DFT results

When the N–Ge complex (N_{i}–Ge_{Si}) in diamond cubic silicon (Fd-3m) (charge 0, spin 1/2, about Cs symmetry, nucleus: Si with 4 Si at 2.37 to 2.46 Å, 3.31 Å from the atom with the most spin) is calculated with PBEsol on HSE06 geometries, the integrated spin magnetization in the atom's Voronoi volume is 0.047 electrons. We ran rev-vdW-DF2//r2SCAN+rVV10 on the reaction SiH(NMe2)3 → SiH(NMe2)2* + NMe2* (SiH(NMe2)3 = tris(dimethylamino)silane) on bare Cu(111) (0.88 nm² cell) (remark: not checked against measurements) and found that its E(adsorbed products) − E(separated reactants) is -0.41 eV. When an In atom (bonded to 6 O; 3.44 Å from the defect) at an O vacancy holding one H (charge +1; as H on metal; the missing O was bonded to 2 In and 2 Ga; nearest metals In at 2.2 Å, Ga at 2.4 Å, Ga at 2.4 Å, In at 2.8 Å and Ga at 3.4 Å) in a-In-Ga-O (cation ratio In:Ga = 1:1) is calculated with HSE06 on r2SCAN geometries (remark: such values missed their lab check, which had only other elements; a learned potential made the glass), the indium-115 quadrupolar coupling C_Q is 191 MHz. We ran harmonic transition-state theory on rev-vdW-DF2 on the reaction Al(CH3CH(CH2)CH3)(Cp)* → Al(CH3CH(CH2)CH3)* + (Cp)* on Al/Sc-terminated Al3Sc(111) (remark: this method missed its lab check on barriers) and found that its log10(k1/s⁻¹), forward step, T = 200 °C is 10.6, its log10(k1/s⁻¹), forward step, T = 300 °C is 10.9, its log10(k1/s⁻¹), forward step, T = 400 °C is 11.2 and its lg(k_rev/s⁻¹) at 300 °C, site-normalised, unit coverages is 3.0. When the gas-phase protolysis Al(CH3CH(CH3)O)(CH3)2 + HCOOH → Al(HCOO)(CH3)2 + CH3CH(CH3)OH is calculated with ωB97X-D3(BJ), the bond length r(Al–O) (reactant 1, reacting bond) is 1.70 angstrom, the Al–O Mayer bond order in the first reactant (reacting bond) is 1.14, the Al partial charge in the first reactant (Hirshfeld scheme) is 0.61 e, the reacting H-O bond distance in reactant 2 is 0.97 angstrom and the second-reactant Mayer bond order for the H–O bond that undergoes reaction is 0.95. We ran B2GP-PLYP-D3(BJ)//ωB97X-D3(BJ) on dissociative electron attachment to gas-phase TaCl5 yielding TaCl4⁻ + Cl (remark: not checked against measurements; a ground state's spin is unsure) and found that its thermochemical threshold at 0 K is 1.98 eV. We ran a collision-limit estimate on CCSD(T)//PBE0-D3(BJ) on the gas-phase reaction GaBr3(NCMe) → GaBr3 + MeCN (NCMe: acetonitrile) (remark: not checked against measurements) and found that its log10(k∞,max/s⁻¹) at 200 °C is 8.6, its log10(k∞,max/s⁻¹) at 300 °C is 10.2 and its log10(k∞,max/s⁻¹) at 400 °C is 11.3. We ran PBE0-D3(BJ)//ωB97X-D3(BJ) on the gas-phase ion-pair formation e⁻ + BaMe → Ba⁺ + CH3⁻ + e⁻ (remark: not checked against measurements) and found that its thermochemical threshold at 0 K is 7.12 eV. We ran PBEsol on r2SCAN+rVV10 geometries on a MgO/CaO superlattice (rock salt, (001) orientation) (repeated bilayers of 2 and 2 cation planes, free of stress, P4/nmm symmetry, pseudocubic axes chosen so that a ≤ b) (remark: not checked against measurements) and found that its a-axis Born effective charge averaged over the O atoms is -2.23 e, its average Born effective charge of O along the b axis is -2.23 e and its mean Z*cc(O) is -2.15 e. We ran B2GP-PLYP-D3(BJ)//ωB97X-D3(BJ) on the gas-phase dissociative ionization e⁻ + ZnMe2(OMe2) → ZnMe2 + Me2O⁺ + 2 e⁻ (remark: not checked against measurements) and found that its thermochemical threshold at 0 K is 10.07 eV. We ran ωB97M-V//r2SCAN+rVV10 on the reaction SiH3Cl(g) → SiH2Cl* + H* (dissociative adsorption) at the two atoms of one dimer (bare Ge and bare Ge) on Si(001)-(2×1):H surface, apart from the reacting sites (A = 2.36 nm² per surface cell) (remark: not checked against measurements) and found that its adsorption energy before reaction (negative if bound) is -0.42 eV and its energy of reaction, from isolated reactants to product is -1.99 eV. We ran B2GP-PLYP-D3(BJ)//ωB97X-D3(BJ) on cleavage of the Rh(C2H4)–C2H4 bond in gas-phase Rh(C2H4)2 (remark: not checked against measurements) and found that its bond strength (BDE, 0 K) is 1.55 eV. When the reaction Ir(Me-amd)* + H* → Ir* + HMe-amd* on Si-terminated IrSi(011) (axes b < a < c) (HMe-amd: N,N'-dimethylacetamidine, Me-amd: N,N'-dimethylacetamidinate) is calculated with harmonic transition-state theory on rev-vdW-DF2 (remark: this method missed its lab check on barriers; the saddle is only one stage's, and another may be higher; DFT didn't follow the whole path), the lg(k_rev/s⁻¹) at 300 °C, site-normalised, unit coverages is 9.3. We ran r2SCAN+rVV10//rev-vdW-DF2 on tugarinovite (molybdenum dioxide) (remark: not checked against measurements) and found that its harmonic-phonon reaction enthalpy for formation from solid Mo and O2 gas (298 K, 1 bar) is -2.149 eV/atom. When the etch step (*N)2SiF2 + FNO(g) → (*N)SiF3 + *N(NO) (FNO breaking the Si-N back bond; once the site has reacted with 1 HF) on a-Si3N4 (4.3 F nm⁻², 4.3 NH nm⁻²) (Si site with initial bond lengths Si-F 1.58, 1.58 Å and Si-N 1.72, 1.74 Å, breaking the 1.72 Å bond, 1.16 nm² cell) is calculated with r2SCAN+rVV10 (remark: its edge-sharing tetrahedra may be unusually reactive; one patch of a glass that a learned potential made; one site of one small amorphous model; the surface is metastable, as it has a lower form), the r(Si–F) (newly formed bond, product) is 1.58 angstrom and the length of the new N-N bond in the product is 1.39 Å. When an O vacancy (charge +1; spin moment 1 μB; 4.8 Å into the amorphous Al2O3 from the interface at the Ga face (0001) of Al0.25Ga0.75N; nearest its centre are O at 1.5 Å, Al at 1.6 Å and Al at 1.9 Å) in a stack of Al2O3/Al0.25Ga0.75N(0001) interface is calculated with PBEsol on HSE06 geometries (remark: atoms' shifts narrowly missed their lab check; one small model of the interface; the glass has partly ordered; atoms move off their sites), the initial-state shift in the 1s binding energy of one oxygen atom caused by the defect centered 3.2 Å away is 0.29 eV, the initial-state shift in the 2p binding energy of one aluminum atom caused by the defect centered 3.4 Å away is 0.33 eV, the initial-state shift in the 1s binding energy of one oxygen atom caused by the defect centered 3.5 Å away is 0.47 eV and the initial-state shift in the 1s binding energy of one oxygen atom caused by the defect centered 3.6 Å away is 0.04 eV.